DFT results

crystal  space group  system  theory  Drude plasma frequency [eV]
Ti4C3N  #221  wavelength: 633, thickness: 10  r2SCAN, from the optical spectrum  4.82